Computed values

compound; symmetry; theory; centre of gravity of the occupied C 2p states with respect to the Fermi energy [eV]; antimony 5s occupation number per atom; centre of gravity of the occupied Sb 5s states with respect to the Fermi energy [eV]; antimony 5p occupation number per atom; centre of gravity of the occupied Sb 5p states with respect to the Fermi energy [eV]
Sc4SnC2Sb; P-6m2; r²SCAN; -2.21; 1.7; -9.69; 3.6; -3.20